Simulation summary

orthorhombic Al₅PAs₃Sb in Imm2, #44, ordered Imm2 structure with 20% unlike-atom pairs | DD-RSH-CAM | calculated band gap 1.78 eV
delafossite InAgO₂, sheared by +3.6% between the [11-20] and [0001] axes | BLYP+D3 | calculated band gap 0.37 eV; vs lab value: unstrained InAgO2 (R-3m): band gap = 2.0 eV
LiZnBN2 in I-4m2 | r2SCAN+rVV10 | calculated band gap 2.23 eV
monoclinic Ta₂SrP₂O₁₁ in Cm, #8 | HSE06 | calculated band gap 4.51 eV
In7P3As3Sb in Imm2, +3.38% shear strain between [100] and [001] | GW (G0W0 from r2SCAN) | calculated band gap 0.35 eV
rhombohedral BiCd₂AcO₆ in R3, #146, ordered R3 structure with 40% unlike-atom pairs | B1WC | calculated band gap 2.02 eV
tetragonal C₄H₈I₄Sn in P-42₁c, #114, biaxially strained by +0.5% in the (110) plane | DD-r2SCANH | calculated band gap 5.62 eV
orthorhombic HgMg₅STe₅ in Pmm2, #25, in the Cd₅HgSTe₅ lattice | HSE06 | calculated band gap 1.93 eV
cubic ScB₁₂ | LDA+SOC | calculated band gap 0.00 eV; vs lab value: ScB12 (phase not stated): band gap = 0 eV (a metal, no gap)
tetragonal AlZnCo₂Rh₂Ti₂ in P-4m2, #115 | r²SCAN | calculated band gap 0.00 eV
orthorhombic RuMn in Imma, #74, in the VRu lattice | PBEsol | calculated band gap 0.00 eV
rhombohedral Cd₇STe₆ in R3m, #160, biaxially strained by -0.5% in the (0001) plane | r²SCAN | calculated band gap 0.77 eV